With PET-OMat-S (machine-learned potential), we obtain for Ti3Ta3C4N2 (space group P4mm) (+2.4% shear strain between [110] and [001]) an energy relative to the unstrained cell of 2.523 meV/atom and a shear stress of 3.227 GPa.

Calculations on Nb2AsP (space group Pc) (+3% biaxial strain in the (001) plane) with PBEsol yield an energy relative to the unstrained cell of 29.82 meV/atom and a mean in-plane stress, positive in tension of 10.00 GPa.

With PET-OMat-S (machine-learned potential), we obtain for ordered Cs₀.₅K₀.₅Br (space group P3̄m1, trigonal) (+1.5% biaxial strain in the (0001) plane) an energy relative to the unstrained cell of 1.248 meV/atom and a mean in-plane stress, positive in tension of 0.297 GPa.

With PET-OMAD-S (machine-learned potential), we obtain for In5Cl9 (space group R-3c) (+1.2% biaxial strain in the (0001) plane) an energy relative to the unstrained cell of 0.774 meV/atom and a mean in-plane stress, positive in tension of 0.380 GPa.

With r²SCAN, we obtain for Zn4ZrSb2As2 (space group P4/mmm) (-3% biaxial strain in the (001) plane) (remark: doubtful) an energy relative to the unstrained cell of 16.48 meV/atom.

Calculations on BaHg (space group Pm-3m) (+2% biaxial strain in the (001) plane, other dimensions held) with PBE (remark: doubtful) yield an energy relative to the unstrained cell of 4.649 meV/atom.

With CHGNet 0.3.0 (machine-learned potential), we obtain for CsCl-type iron monoaluminide (+2.4% biaxial strain in the (001) plane) an energy relative to the unstrained cell of 5.666 meV/atom and a mean in-plane stress, positive in tension of 3.091 GPa.

With PET-OMAD-S (machine-learned potential), we obtain for Pt4GeSi3 (space group Pm) (+1% biaxial strain in the (001) plane) an energy relative to the unstrained cell of 2.410 meV/atom and a mean in-plane stress, positive in tension of 2.498 GPa.

Calculations on ordered AlSe₀.₇₅S₀.₂₅ (space group P3m1, trigonal) (+3% biaxial strain in the (0001) plane) with MACE-MPA-0+D3(BJ) (machine-learned potential) yield an energy relative to the unstrained cell of 13.56 meV/atom and a mean in-plane stress, positive in tension of 2.734 GPa.

Calculations on ordered Sn₀.₄Si₀.₆ (space group Imm2, orthorhombic) (-0.5% biaxial strain in the (100) plane) with MACE-MPA-0 (machine-learned potential) yield an energy relative to the unstrained cell of 0.457 meV/atom and a mean in-plane stress, positive in tension of -0.560 GPa.

Calculations on CoNi₂Si₆ (space group Immm, orthorhombic) (-1% uniaxial strain along [010]) with PET-MAD-S 1.6 (machine-learned potential) yield an energy relative to the unstrained cell of 0.696 meV/atom and a uniaxial stress, positive in tension of -1.799 GPa.

Calculations on baddeleyite-type titanium dioxide (space group P2₁/c, monoclinic) (+1.6% biaxial strain in the (001) plane) with PBE yield an energy relative to the unstrained cell of 5.282 meV/atom and a mean in-plane stress, positive in tension of 4.909 GPa.

Calculations on O₂PbSn (space group R3m, rhombohedral) (+1.5% biaxial strain in the (0001) plane) with LDA yield an energy relative to the unstrained cell of 2.944 meV/atom and a mean in-plane stress, positive in tension of 1.726 GPa.

Calculations on MoN₂Zr (space group P3̄m1, trigonal) (+1% biaxial strain in the (0001) plane) with SevenNet-0 (machine-learned potential) yield an energy relative to the unstrained cell of 2.978 meV/atom and a mean in-plane stress, positive in tension of 4.255 GPa.

Calculations on In₂N₅Sc₂Y (space group Cm, monoclinic) (+1% biaxial strain in the (001) plane) with SevenNet-0 (machine-learned potential) yield an energy relative to the unstrained cell of 2.184 meV/atom and a mean in-plane stress, positive in tension of 2.684 GPa.

Calculations on NbSe₈W₃ (space group Imm2, orthorhombic) (+2% biaxial strain in the (010) plane, other dimensions held) with PBE+D3(BJ) yield an energy relative to the unstrained cell of 10.74 meV/atom and a mean in-plane stress, positive in tension of 4.191 GPa.

With PBEsol, we obtain for 4H-SiC (space group P63mc) (+2.4% biaxial strain in the (0001) plane, other dimensions held) an energy relative to the unstrained cell of 21.02 meV/atom and a mean in-plane stress, positive in tension of 13.18 GPa.

Calculations on Ba₂O₆SnTi (space group Fm3̄m, cubic) (+0.75% biaxial strain in the (110) plane) with PET-OMAD-S (machine-learned potential) yield an energy relative to the unstrained cell of 1.517 meV/atom and a mean in-plane stress, positive in tension of 2.391 GPa.

Calculations on Pb2SSe (space group R-3m) (+1% biaxial strain in the (11-20) plane) with PBE yield an energy relative to the unstrained cell of 1.569 meV/atom and a mean in-plane stress, positive in tension of 0.901 GPa.

Calculations on ordered MgS₀.₈₇₅Se₀.₁₂₅ (space group P3m1, trigonal) (+1% uniaxial strain along [1-100]) with PBE yield an energy relative to the unstrained cell of 0.397 meV/atom and a uniaxial stress, positive in tension of 0.550 GPa.

With PET-OMAD-S (machine-learned potential), we obtain for CdMgO₃Zn (space group P3m1, trigonal) (+4.5% uniaxial strain along [0001]) an energy relative to the unstrained cell of 14.04 meV/atom and a uniaxial stress, positive in tension of 7.897 GPa.

With PBE, we obtain for CaGa₄O₇ (space group C2/c, monoclinic) (+2% biaxial strain in the (001) plane, other dimensions held) an energy relative to the unstrained cell of 7.703 meV/atom and a mean in-plane stress, positive in tension of 4.212 GPa.

With MACE-MPA-0 (machine-learned potential), we obtain for ScInGa2O6 (space group R3) (+0.8% biaxial strain in the (0001) plane) an energy relative to the unstrained cell of 1.577 meV/atom and a mean in-plane stress, positive in tension of 2.792 GPa.

With PET-MAD-S 1.6 (machine-learned potential), we obtain for O₅WZr (space group Pm, monoclinic) (-1% biaxial strain in the (001) plane) an energy relative to the unstrained cell of 2.472 meV/atom and a mean in-plane stress, positive in tension of -2.993 GPa.

With PBE, we obtain for NbO₅V (space group Cc, monoclinic) (+3% uniaxial strain along [001]) an energy relative to the unstrained cell of 3.040 meV/atom and a uniaxial stress, positive in tension of 2.938 GPa.

Calculations on beta-silicon nitride (+1.5% uniaxial strain along [0001]) with PET-OMAD-S+D3(BJ) (machine-learned potential) yield an energy relative to the unstrained cell of 3.356 meV/atom and a uniaxial stress, positive in tension of 6.742 GPa.

Calculations on a sheet of Mo2S3Se (+2.4% biaxial strain in its plane) with GFN1-xTB (tight binding) yield an energy relative to the unstrained cell of 11.34 meV/atom and a mean in-plane stress, positive in tension of 2.311 N/m.

Calculations on As₂CrMnNi₂ (space group P6̄2m, hexagonal) (+1.5% biaxial strain in the (0001) plane) with PET-OMat-S (machine-learned potential) yield an energy relative to the unstrained cell of 2.221 meV/atom and a mean in-plane stress, positive in tension of 1.607 GPa.

Calculations on Bi₃Se₄ (space group R3̄m, rhombohedral) (+1.6% uniaxial strain along [11-20], other dimensions held) with GFN1-xTB (tight binding) yield an energy relative to the unstrained cell of 0.807 meV/atom and a uniaxial stress, positive in tension of 0.854 GPa.

Calculations on NbO₈Ti₂W (space group Pm, monoclinic) (+3.6% biaxial strain in the (100) plane, other dimensions held) with PET-OMat-S (machine-learned potential) yield an energy relative to the unstrained cell of 35.52 meV/atom and a mean in-plane stress, positive in tension of 11.61 GPa.

With WC, we obtain for rock-salt ZnO (space group Fm-3m) (-0.5% biaxial strain in the (001) plane) (remark: doubtful: it includes the strain energy of another functional's geometry) an energy relative to the unstrained cell of 0.074 meV/atom.

Calculations on AlB3N4 (space group P-43m) (+3% uniaxial strain along [111]) with GFN1-xTB (tight binding) yield an energy relative to the unstrained cell of 9.819 meV/atom and a uniaxial stress, positive in tension of 14.20 GPa.